Calculated properties

According to r2SCAN meta-GGA, the (001) facet of VO2 (No. 129) has a surface energy of 0.3 J m-2.
At the r2SCAN meta-GGA level, the (0001) facet of TiAl6NiO12 (No. 146) shows a surface energy of 1.6 J m-2.
According to r2SCAN+rVV10, the (111) facet of Cs2NH2 (No. 5) has a surface energy of 0.1 J m-2.
According to r2SCAN meta-GGA, the (10-10) surface of Ti4SnC3 (P63/mmc) has a surface energy of 2.0 J m-2.
According to r2SCAN meta-GGA, the (311) surface of HfAuIn (F-43m) (remark: may be polar) has a surface energy of 1.8 J m-2.
At the r2SCAN meta-GGA level, the (010) facet of Ta3IrIn3Bi8SbO28 (No. 1) (remark: may be polar) shows a surface energy of 1.0 J m-2.
According to r2SCAN meta-GGA, the (113) facet of In2Pd9Ta (No. 123) has a surface energy of 1.5 J m-2.
At the r2SCAN meta-GGA level, the (021) facet of Zn3HgSi4As8 (No. 17) shows a surface energy of 0.7 J m-2.
According to r2SCAN+rVV10, the (010) surface of CdBe4Te5 (Imm2) has a surface energy of 0.5 J m-2.
According to r2SCAN meta-GGA, the (112) facet of Ga2Pt2Ca (No. 139) has a surface energy of 1.1 J m-2.
At the r2SCAN meta-GGA level, the (001) facet of Ru2TmSi2 (No. 139) shows a surface energy of 1.6 J m-2.
According to r2SCAN meta-GGA, the (0001) surface of Sc3HfHgB7 (P-3) has a surface energy of 0.7 J m-2.